Calculated properties

At the SevenNet-0 (machine-learned potential) level, orthorhombic HfZrO4 (Cmmm) shows an energy relative to the I41/a structure of -15.82 meV/atom. At the PET-OMAD-S (machine-learned potential) level, monoclinic HgWO4 (C2/c) shows an energy relative to the I41/a structure of -41.77 meV/atom.